DD-PBE0 on HSE06 geometries predicts that a substitutional calcium impurity at the aluminum site in wurtzite aluminum nitride (P6_3mc, hexagonal) (charge +1, spin 1, about Cs symmetry, nucleus: Al with 4 N at 1.87 to 1.90 Å, 4.54 Å from the atom with the most spin, mean of 2 alike) (remark: the isotropic part lacks core polarization) has an a_iso(²⁷Al) of 1.62 MHz and an axial part b of the aluminum-27 hyperfine interaction (A∥ = A_iso + 2b) of 0.81 MHz.